Computed values

Ni2VP2O9 (space group I4cm) | r²SCAN | net moment: 0.21 μB per atom
NbTaSi4 (space group P2) | GGA-PBEsol | density of states within about 0.4 eV of the Fermi level: 0.307 states/eV per atom
GaNi4CuSe8 (space group F-43m), +1.5% biaxial strain in the (110) plane | r²SCAN | computed band gap: 0.00 eV
NiCo4Rh (space group P3m1), +1.5% uniaxial strain along [1-100] | GGA-PBEsol | lattice constant a: 2.542 Å | lattice constant c: 12.09 Å | density: 9.857 g/cm³ | mean distance to the nearest neighbour: 2.445 Å | shortest distance from Rh to its first shell of neighbours: 2.504 Å | longest distance from Rh to its first shell of neighbours: 2.593 Å